{"formula": "the reaction Ir(CH2CHCH)(CO)3* → Ir(CO)3* + CH2CHCH* on Ir(100)", "xc": "optB88-vdW//rev-vdW-DF2", "remark": "the same calculation in rev-vdW-DF2 missed its lab check", "forward barrier Ea,fwd, referenced to the adsorbed reactant [eV]": 0.13}
{"formula": "CH₃CH(CH₃)OH* → CH₃C(CH₃)OH* + H*, Ru(0001), 1.9 chd nm⁻² precoverage", "case": "1.59 nm² cell, chd: 1,3-cyclohexadiene", "xc": "r2SCAN+rVV10//rev-vdW-DF2", "remark": "the same calculation in rev-vdW-DF2 missed its lab check on clean surfaces' barriers", "forward barrier Ea,fwd, referenced to the adsorbed reactant [eV]": 0.76}
{"formula": "the reaction CH2CHCHCH2* → CH2CHCCH2* + H* on Rh(211) precovered with 5.6 O per nm²", "case": "1.07 nm² cell", "xc": "RPBE//rev-vdW-DF2", "remark": "the layer rearranges into a higher form than its reference, and a lower one may exist; the search may have missed a lower arrangement of the layer", "forward barrier Ea,fwd, referenced to the adsorbed reactant [eV]": 1.40, "reverse Ea relative to isolated adsorbed products [eV]": 0.45, "transition-state destabilisation relative to the clean surface, both energies referenced to the gas (positive = less stable) [eV]": 1.02}
{"formula": "the reaction Mo(PhEt)2* → Mo(PhEt)* + PhEt* on Mo(110) precovered with 1.1 PhEt per nm²", "case": "1.75 nm² cell, PhEt: ethylbenzene", "xc": "RPBE//rev-vdW-DF2", "remark": "only an estimate, as no saddle converged; the reactant is unbound in this method, so this means little", "forward barrier Ea,fwd, referenced to the adsorbed reactant [eV]": 1.05}
{"formula": "the reaction SiH3CH3* → SiH2CH3* + H* on Si-terminated CoSi2(111) precovered with 3.4 (EtCp) per nm²", "case": "1.49 nm² cell", "xc": "RPBE//rev-vdW-DF2", "remark": "the layer has a lower arrangement that the search missed; the barrier may be too high, as the path starts above the reactants' lowest state; the reactant is unbound in this method, so this means little", "forward barrier Ea,fwd, referenced to the adsorbed reactant [eV]": 2.06}
{"formula": "reaction Ni(acac)2* → Ni(acac)* + acac* on Al/Ni-terminated NiAl(110) precovered with 1.2 acac per nm²", "case": "1.64 nm² cell, acac: acetylacetonate", "xc": "RPBE//rev-vdW-DF2", "remark": "the barrier may be far too high, as the path may not begin at the reactant's lowest pose; the path may rise further; only an estimate, as no saddle converged; the reactant is unbound in this method, so this means little; the top lies below the separated reactants or products", "forward barrier Ea,fwd, referenced to the adsorbed reactant [eV]": -0.44}